Simulation summary

HSE06 predicts that a V$_{\mathrm{Al}}$-Mg$_{\mathrm{Al}}$ pair in wurtzite AlN (#186) (charge -1, spin 3/2, about Cs symmetry, nucleus: Al with 4 N at 1.86 to 1.89 Å, 5.01 Å from the atom with the most spin, mean of 2 alike) (remark: the isotropic part lacks core polarization) has a ²⁷Al Fermi contact coupling A$_{iso}$ of -9.18 MHz and a ²⁷Al anisotropic hyperfine constant b (A∥ = a + 2b) of 0.36 MHz.

DD-PBE0 on HSE06 geometries gives the Mo$_{\mathrm{Al}}$ defect in corundum (Al$_{2}$O$_{3}$) (charge +2, spin 1/2, about C1 symmetry, nucleus: Al with 6 O at 1.84 to 1.96 Å, 3.32 Å from the atom with the most spin) (remark: the isotropic part lacks core polarization) a ²⁷Al Fermi contact coupling A$_{iso}$ of 14.7 MHz and a ²⁷Al anisotropic hyperfine constant b (A∥ = a + 2b) of 1.53 MHz.